We ran DFT-r2SCAN on HfZrSi2O8 (space group Pm, monoclinic) and found that its m_e* is 2.08 m_e.